Calculated properties

Formula; Symmetry; System; Theory; Remark; Electron affinity [eV]
trigonal TlSbTeO₆(112̄0) surface; P312, No. 149; film thickness 5.3 Å; PBEsol; -; 4.42
Ba2PbF6; Immm; (001) surface, 12.8 Å film; SOGGA; -; 0.62
trigonal InBP₂(112̄0) surface; P3m1, No. 156; film thickness 9.0 Å; PBEsol; -; 4.30
monoclinic ZrHg₃Se₂Br₆(001) surface; P2₁/c, No. 14; film thickness 20.3 Å; r2SCAN; -; 4.53
monoclinic SnMg₃SrN₄(010) surface; Cm, No. 8; film thickness 3.4 Å; HSE06; -; 2.69
trigonal FeRuSrO₆(112̄0) surface; P312, No. 149; film thickness 7.6 Å; r²SCAN+rVV10; -; 5.77
monoclinic CdPb₃SeTe₃(010) surface; Cm, No. 8; film thickness 8.8 Å; r2SCAN; -; 3.99
rhombohedral Zn₄S₃Te(112̄0) surface; R3m, No. 160; film thickness 3.9 Å; HSE06; -; 2.79
SrPbSe2; R-3m; (11-20) surface, 4.4 Å film; PBEsol; -; 2.35
Si2GeSn; Ama2; (100) surface, 6.0 Å film, hydrogen-capped; PBEsol; -; 3.52
monoclinic Tl₂MgCl₄(010) surface; C2/m, No. 12; film thickness 9.5 Å; vdW-DF-C09; -; 2.90
monoclinic Zn₃Cd₂S₅(100) surface; C2, No. 5; film thickness 13.2 Å; PBEsol; -; 4.50
ZrCuGaSe3; Cmcm; (010) surface, 13.4 Å film; PBEsol; -; 4.28
orthorhombic Hg₂MgTe₃(010) surface; Imm2, No. 44; film thickness 20.6 Å; HLE16; -; 5.56
triclinic LiCl₂(100) surface; P1̄, No. 2; film thickness 17.5 Å; HSE06; -; 3.80
triclinic Sc₂GeTe₄(001) surface; P1̄, No. 2; film thickness 12.8 Å; r2SCAN; -; 4.66
orthorhombic HgCd₄S₄Te(100) surface; Imm2, No. 44; film thickness 4.2 Å; r²SCAN+rVV10; -; 3.96
Fr2Zn2Te3; C2/m; (010) surface, 8.9 Å film; mBEEF; doubtful: the cells may differ in a second way, such as a distortion that only some of them made, so their differences needn't come from the stated change; 2.54
PdCrO4; I41md; (110) surface, 8.9 Å film; HSE06; doubtful; 6.63
tetragonal Cs₂TeCl₄Br₂(100) surface; I4/mmm, No. 139; film thickness 3.8 Å; r2SCAN; -; 3.51
rhombohedral Ni₃MgF₈; R3̄m, No. 166; 2D sheet, 1-layer slab; rev-vdW-DF2; -; 6.00
trigonal V₂TiBaO₈(101̄0) surface; P3̄m1, No. 164; film thickness 9.5 Å; vdW-DF3-opt1; -; 4.80
orthorhombic RbFr₄Br₅(001) surface; Immm, No. 71; film thickness 12.8 Å; optPBE-vdW; -; 2.35
Al4PAs3; P3m1; (11-20) surface, 7.9 Å film; WC; -; 3.87
trigonal Zn₂Ba₂O₂SeTe(112̄0) surface; P3m1, No. 156; film thickness 10.5 Å; HISS+SOC; -; 1.69
orthorhombic AuRbS₂(100) surface; Cmcm, No. 63; film thickness 11.4 Å; PBEsol; -; 3.83
rhombohedral RbBrF₆(112̄0) surface; R3̄m, No. 166; film thickness 3.9 Å; HSE06; -; 3.68
SnMgSi₂O₆; -; neutral missing O atom (VO) (next to 1 Mg and 2 Si) in a sheet, 30 atoms/cell; PBEsol; doubtful; 1.13
trigonal AlSCl; P3m1, No. 156; 2D sheet, number of layers: 2; SG4; doubtful; 5.60
cubic RhAsTe(001) surface; P2₁3, No. 198; film thickness 6.2 Å; vdW-DF-cx; -; 4.46
In2Te3; R-3c; (10-11) surface, 12.2 Å film; HSEsol; doubtful: this k-mesh is coarse for a metal; 4.66
orthorhombic NiBaO₂(100) surface; Cmcm, No. 63; film thickness 8.4 Å; HSE06; -; 3.07